Calculated properties

Compound & System & Functional & Remark & Shortest Ru–Al bond length between adsorbate and surface [angstrom] & Shortest C–Al bond length between adsorbate and surface [angstrom] & Shortest O–Al bond length between adsorbate and surface [angstrom] & Maximum C-O bond length within the adsorbate [angstrom] \\
\hline
Ru(acac)3 on Ru(0001) with 13.2 preadsorbed Al atoms per nm² & 1.59 nm² cell, acac: acetylacetonate & rev-vdW-DF2 & the surface itself rearranges; the search may have missed a lower arrangement of the layer & 3.10 & 2.10 & 1.76 & 1.48 \\